Task: estimate the r2SCAN result for Zn2SnSiN4 in I-4.
Answer: hole mass (harmonic mean over directions) 1.157 m_e

Q: What does r2SCAN give for orthorhombic Ge<sub>2</sub>As<sub>2</sub>O in #36?
A: The hole mass (harmonic mean over directions) is 0.567 m_e.

Task: estimate the r2SCAN result for monoclinic BaSr<sub>5</sub>SO<sub>3</sub>Te<sub>2</sub> in #8.
Answer: hole mass (harmonic mean over directions) 0.458 m_e

Task: estimate the GLLB-SC result for rhombohedral magnesium carbodiimide (MgCN<sub>2</sub>) in #166 (at 4 GPa) (remark: doubtful: the differences between the cells may be largely numerical noise or rounding).
Answer: hole mass (harmonic mean over directions) 1.093 m_e

Q: What does r2SCAN give for tetragonal ordered Mg<sub>0.25</sub>Cd<sub>0.5</sub>Zn<sub>0.25</sub>S in #111?
A: The hole mass (harmonic mean over directions) is 0.472 m_e.

Task: estimate the r2SCAN result for CaAg2SnTe4 in I-42m.
Answer: hole mass (harmonic mean over directions) 0.400 m_e

Task: estimate the r2SCAN+D3(BJ)-ATM result for orthorhombic calcium indium sulfide (CaIn<sub>2</sub>S<sub>4</sub>) in #66.
Answer: hole mass (harmonic mean over directions) 0.733 m_e

Task: estimate the WC result for RbBiTe2 in R-3m (remark: doubtful).
Answer: hole mass (harmonic mean over directions) 0.832 m_e

Task: estimate the vdW-DF2 result for Hf3Pt2SSe9 in P3m1.
Answer: hole mass (harmonic mean over directions) 1.149 m_e

Q: What does PBEsol give for orthorhombic PNbO<sub>4</sub> in #63?
A: The hole mass (harmonic mean over directions) is 1.593 m_e.

Task: estimate the PBEsol result for triclinic ordered KSnSe<sub>2.5</sub>S<sub>0.5</sub> in #1.
Answer: hole mass (harmonic mean over directions) 1.230 m_e, shear modulus (Hill average) 7.25 GPa, Young's modulus (Hill average) 19.07 GPa, highest zone-centre vibration of the computed cell 330.6 cm⁻¹, energy of mixing from KSnS3 and KSnSe3 in the P-1 structure 8.164 meV/atom and Poisson's ratio (Hill average) 0.314

Task: estimate the WC result for monoclinic MgGa<sub>2</sub>Te<sub>2</sub>Se<sub>2</sub> in #5.
Answer: hole mass (harmonic mean over directions) 0.253 m_e and energy of mixing from MgGa2Te4 and MgGa2Se4 in the I-4 structure 8.995 meV/atom

Q: What does PBEsol give for Mg2HgZn3Te6 in P3m1?
A: The hole mass (harmonic mean over directions) is 0.203 m_e, the shear modulus (Hill average) is 16.39 GPa, the Young's modulus (Hill average) is 43.63 GPa, the elastic constant C11 is 68.53 GPa and the elastic constant C12 is 31.17 GPa.

Task: estimate the vdW-DF-C09 result for orthorhombic gallium orthoniobate (GaNbO<sub>4</sub>) in #63.
Answer: hole mass (harmonic mean over directions) 1.341 m_e

Q: What does OFR2 give for orthorhombic aluminium arsenate (AlAsO<sub>4</sub>) in #65?
A: The hole mass (harmonic mean over directions) is 1.266 m_e.

Q: What does MS1 give for Na3F2Cl in P-3m1 (remark: doubtful)?
A: The hole mass (harmonic mean over directions) is 1.239 m_e.

Q: What does PBEsol give for ScTlSe2 in P63/mmc?
A: The hole mass (harmonic mean over directions) is 0.223 m_e, the shear modulus (Hill average) is 27.75 GPa, the Young's modulus (Hill average) is 70.12 GPa, the elastic constant C11 is 80.93 GPa and the elastic constant C12 is 28.98 GPa.

Q: What does r2SCAN give for AgMgCuSe2 in P2/c?
A: The hole mass (harmonic mean over directions) is 0.625 m_e.

Task: estimate the TPSS result for Pb6S2TeSe3 in Amm2.
Answer: hole mass (harmonic mean over directions) 0.259 m_e

Q: What does PBEsol give for BiSbO4 in I41/a?
A: The hole mass (harmonic mean over directions) is 1.476 m_e.

Q: What does optB88-vdW give for tetragonal BaPb<sub>2</sub>SnTe<sub>4</sub> in #123?
A: The hole mass (harmonic mean over directions) is 0.223 m_e.

Q: What does PBEsol give for Mg2Al2O5 in Ima2 (remark: doubtful)?
A: The hole mass (harmonic mean over directions) is 1.354 m_e.

Q: What does PBEsol give for NaLi7O4 in Imm2?
A: The hole mass (harmonic mean over directions) is 1.678 m_e and the highest zone-centre vibration of the computed cell is 664.3 cm⁻¹.

Task: estimate the LAK result for ScInAlN3 in P3m1 (remark: doubtful).
Answer: hole mass (harmonic mean over directions) 0.713 m_e

Q: What does r2SCAN-L give for monoclinic Cs<sub>2</sub>KTlF<sub>4</sub> in #8?
A: The hole mass (harmonic mean over directions) is 1.076 m_e and the energy of mixing from Cs3TlF4 and K3TlF4 in the R3m structure is 31.07 meV/atom.

Task: estimate the mBJ result for orthorhombic ordered Mg<sub>0.5</sub>Cd<sub>0.5</sub>Se<sub>0.75</sub>S<sub>0.25</sub> in #44.
Answer: hole mass (harmonic mean over directions) 0.499 m_e

Q: What does N12 give for tetragonal MgIn<sub>2</sub>SnN<sub>4</sub> in #121?
A: The hole mass (harmonic mean over directions) is 0.172 m_e.

Task: estimate the r2SCAN result for trigonal CaMg<sub>2</sub>PAs in #156.
Answer: hole mass (harmonic mean over directions) 0.351 m_e, shear modulus (Hill average) 43.34 GPa, Young's modulus (Hill average) 104.3 GPa, elastic constant C11 120.3 GPa and elastic constant C12 38.21 GPa

Task: estimate the LMBJ result for BeHgCdSe3 in Imm2.
Answer: hole mass (harmonic mean over directions) 0.362 m_e

Q: What does r2SCAN give for Mg2ZnS2Se in Cmc21?
A: The hole mass (harmonic mean over directions) is 0.664 m_e.

Task: estimate the WC result for LaAuS2 in C2/m (remark: doubtful).
Answer: hole mass (harmonic mean over directions) 0.672 m_e

Task: estimate the PBEsol result for hexagonal KRbS in #194.
Answer: hole mass (harmonic mean over directions) 0.686 m_e